DFT results

When Mn substituting for Rh at the Σ3 (111)[1-10] symmetric tilt grain boundary in CsCl-type RhAl (one solute atom per 0.61 nm²) is calculated with DFT (PBEsol) (remark: not checked against measurements), the segregation energy at the most stable site, relative to a substitutional site in bulk RhAl (negative = favorable segregation) is 0.38 eV. We ran r2SCAN meta-GGA on Mn substituting for Rh at the coincidence interface of RhAl(110) with O-terminated α-quartz SiO2(0001) (substituting on the most compressed Rh site, one solute atom per 1.25 nm², matched at 10:6 surface cells, rotated by 0°, SiO2 strained by 0.9% and -1.1%) (remark: not checked against measurements; an idealized interface, with no sites tried inside the SiO2; the partner has distorted) and found that its solute segregation energy, referenced to a substitutional site in bulk RhAl (negative values favour segregation) is -0.59 eV.